First-principles data

## tetragonal Ta$_{3}$Ir$_{4}$Al in No. 123
vdW-DF2 results
D(E) averaged from about 0.4 eV below to about 0.4 eV above E$_{F}$: 0.627 states/eV per atom

## TiV5Sb2 in P-4m2, Bi substituting for Sb, 1 in 8
optB88-vdW results
D(E) averaged from about 0.4 eV below to about 0.4 eV above E$_{F}$: 1.158 states/eV per atom

## tetragonal Y$_{2}$Pt$_{3}$PdGe$_{4}$ in No. 115, neutral Ge vacancy (site 3 of 3), 30-atom host supercell
OFR2 results
D(E) averaged from about 0.4 eV below to about 0.4 eV above E$_{F}$: 0.483 states/eV per atom

## tetragonal Ti$_{3}$NiAgAl in No. 139
HSEsol results
D(E) averaged from about 0.4 eV below to about 0.4 eV above E$_{F}$: 0.716 states/eV per atom

## tetragonal Zr$_{2}$MnIr$_{2}$NiAl$_{2}$ in No. 115, Ta incorporated on the Zr sublattice, substitution level 1/8
HISS results
D(E) averaged from about 0.4 eV below to about 0.4 eV above E$_{F}$: 0.235 states/eV per atom

## Mg4ZrNb3N8 in R-3m
rev-vdW-DF2 results
D(E) averaged from about 0.4 eV below to about 0.4 eV above E$_{F}$: 0.287 states/eV per atom

## Ti5Hf2C2N5 in C2/m
optB88-vdW results
D(E) averaged from about 0.4 eV below to about 0.4 eV above E$_{F}$: 0.343 states/eV per atom

## NbV2 in P63/mmc, Mo substituting for V (6-fold site), 12.5% Mo
PBEsol results
D(E) averaged from about 0.4 eV below to about 0.4 eV above E$_{F}$: 0.877 states/eV per atom

## cubic MnCo$_{2}$Sn in No. 225, Ga incorporated on the Sn sublattice, x_Ga = 12.5%
r2SCAN results
D(E) averaged from about 0.4 eV below to about 0.4 eV above E$_{F}$: 0.606 states/eV per atom
degree of spin polarisation around E$_{F}$: -4.40 %
cell spin magnetic moment: 41.17 μ_B
maximum spin magnetic moment on a single atom: 3.504 μ_B

## triclinic Mg$_{2}$Sc$_{3}$Ag$_{3}$ in No. 2, neutral Ag on the Mg site, 32-atom host supercell
rMS-RPBEl results
D(E) averaged from about 0.4 eV below to about 0.4 eV above E$_{F}$: 0.733 states/eV per atom

## tetragonal Hf$_{3}$CN$_{2}$ in No. 123, neutral N vacancy (site 3 of 3), 48-atom host supercell
SG4 results
D(E) averaged from about 0.4 eV below to about 0.4 eV above E$_{F}$: 0.241 states/eV per atom

## orthorhombic Sr$_{2}$Cu$_{3}$O$_{5}$ in No. 65
LDA results
D(E) averaged from about 0.4 eV below to about 0.4 eV above E$_{F}$: 0.306 states/eV per atom

## L11 PtCu in No. 166, Pb incorporated on the Cu sublattice, substitution level 1/16
PBEsol results
D(E) averaged from about 0.4 eV below to about 0.4 eV above E$_{F}$: 0.514 states/eV per atom

## C15 ThOs$_{2}$, Y incorporated on the Th sublattice, x_Y = 25%
r2SCAN results
D(E) averaged from about 0.4 eV below to about 0.4 eV above E$_{F}$: 0.862 states/eV per atom

## rhombohedral InAlTe$_{3}$ in No. 160, Co incorporated on the Al sublattice, substitution level 1/7
HSE12 results
remark: doubtful: the result may have an error that comes from the set-up or the analysis
D(E) averaged from about 0.4 eV below to about 0.4 eV above E$_{F}$: 0.011 states/eV per atom

## tetragonal Fe$_{3}$O$_{4}$ in No. 141
PBEsol results
D(E) averaged from about 0.4 eV below to about 0.4 eV above E$_{F}$: 0.861 states/eV per atom
degree of spin polarisation around E$_{F}$: -94.03 %
maximum spin magnetic moment on a single atom: 3.148 μ_B
lab value: Fe3O4 (Fd-3m): ordered moment = 3.82 μB (single crystal, for Fe, 298 K, A (tetrahedral) site, 1.2% Ti, room temperature uncertain)